Calculated properties

Calculations on Ge1 K1 Li3 S4 (space group No. 2) with DFT-r2SCAN yield a volume of 21.4 Å³ per atom.
With r2SCAN+rVV10, we obtain for Au1 O4 V1 (space group No. 9) a hole density of states mass of 4.9 m_e, an effective density of valence states at 300 K of 2.7e+20 per cm³ and a distance to the next valence band of 0.00 eV.
With DFT-r2SCAN, we obtain for Ag1 Al3 Cs2 F12 (space group No. 166) a mean Bader charge (Cs) of 0.95 e, a mean Bader charge (Ag) of 0.80 e, a mean Bader charge (Al) of 2.64 e and a mean Bader charge (F) of -0.89 e.
Calculations on Sr5Ca3Mn3Ti5O24 (space group P1) with r2SCAN+U yield a mean Bader basin volume (Sr) of 14.9 Å³, a mean Bader basin volume (Ca) of 11.6 Å³, a mean Bader basin volume (Mn) of 6.6 Å³, a mean Bader basin volume (Ti) of 6.6 Å³ and a mean Bader basin volume (O) of 12.1 Å³.